When a $\mathrm{Ni_{Pt}}$ center (6-fold site) in PuPt$_5$ in F$\bar{4}$3m (1 in every 20 substituted) is calculated with PBEsol (remark: not the ground state), the density of electronic states g(E) within roughly 0.4 eV on either side of the Fermi level is 1.757 states/eV per atom, the electron spin polarization in an energy window around E$_F$ is 61.93 %, the total magnetic moment per cell is 15.26 Bohr magnetons and the maximum spin magnetic moment on a single atom is 4.573 Bohr magnetons.

When a neutral $\mathrm{V_{Sb}}$ center (5-fold site) in Ba$_2$Pd$_4$AuSb$_3$ in P$\bar{4}$m2 (cell size N$_{atoms}$ = 30) is calculated with vdW-DF2, the density of electronic states g(E) within roughly 0.4 eV on either side of the Fermi level is 0.462 states/eV per atom.